Calculated properties

crystal; symmetry; system; functional; remark; formation energy [eV]
NbCuSe2; P63mc; neutral Cu interstitial, 32-atom cell, from the pure elements; optB88-vdW; doubtful: it includes the strain energy of another functional's geometry; 1.83
HfSnSi₂O₈; Cmmm; neutral Hf-on-Sn antisite (Hf_Sn), 48-atom cell, from the pure elements; HSE06; doubtful: it includes the strain energy of another functional's geometry; -5.58
CuAlSnSe₄; Imma; neutral vacant Se site (Va_Se) (next to 2 Al, 1 Cu and 1 Sn), 28-atom cell, from the pure elements; r2SCAN+rVV10; -; 2.40
CuS₂; R3̄m; neutral S-on-Cu antisite (S_Cu), 24-atom cell, Cu-rich; r2SCAN+D3(BJ); -; 3.07
Sn₃Si₁₁; I4̄m2; neutral vacant Si site (Va_Si) (site 6 of 6), 28-atom cell, Sn-rich; PET-MAD-S 1.6 (machine-learned potential); -; 3.88
YGa2Sb; P4/mmm; neutral H interstitial, 32-atom cell, from the pure elements; HSE06; doubtful: it includes the strain energy of another functional's geometry; 1.19
Ni9SiSb2; P4/mmm; neutral Ni-on-Sb antisite, 48-atom cell, from the pure elements; SevenNet-0 (machine-learned potential); -; 0.99
La3RhAl3Ge2; P31m; neutral Ge vacancy, 27-atom cell, from the pure elements; r2SCAN+SOC; -; 2.17
Ca₄Cu; Pm3̄m; neutral vacant Ca site (Va_Ca) (12-fold site), 40-atom cell, Cu-rich; HSE06; doubtful: it includes the strain energy of another functional's geometry; 0.81
AgSn₂Sb₃; Cc; neutral vacant Sn site (Va_Sn) (site 1 of 2), 36-atom cell, from the pure elements; HSE06; doubtful: it includes the strain energy of another functional's geometry; 1.00
AsS; P212121; neutral S interstitial, 32-atom cell, As-rich; LDA; doubtful: it includes the strain energy of another functional's geometry; -0.30
TiTaIr₂Co₄; Pmm2; neutral Ta-on-Ir antisite (Ta_Ir) (next to 6 Co, 2 Ir, 2 Ta and 2 Ti), 32-atom cell, from the pure elements; MACE-MPA-0 (machine-learned potential); -; 1.03
Ca₂Au₂PSb; P3m1; neutral vacant Ca site (Va_Ca) (site 1 of 2), 24-atom cell, from the pure elements; r2SCAN; doubtful; 3.25
Al5P2Sb3; Imm2; neutral P-on-Sb antisite (site 1 of 2), 30-atom cell, from the pure elements; SevenNet-0 (machine-learned potential); -; -0.75
Ru₂CuAl₃; P4/nmm; neutral interstitial B (Bᵢ), 24-atom cell, from the pure elements; PET-OMat-S (machine-learned potential); -; 2.64
La₂Pd₅Si₂; P4/mmm; neutral vacant Pd site (Va_Pd) (12-fold site), 36-atom cell, from the pure elements; PET-OMAD-S (machine-learned potential); -; 1.18